DFT results

trigonal Ti9Sn2Si2C6 (space group P-3m1)
functional: r²SCAN
shear modulus: 121 GPa
Young's modulus: 291 GPa

hexagonal PtHg (10-13) surface (space group P6/mmm)
functional: r²SCAN
surface energy: 1.03 J/m2

monoclinic KBaFe3O6 (space group P21)
functional: r2SCAN+U
formation energy: -1.93 eV/atom

orthorhombic LaMnAlO4 (space group Pnma)
functional: r2SCAN+U
remark: the magnetic order is undecided
magnetic moment: 0.00 μB/atom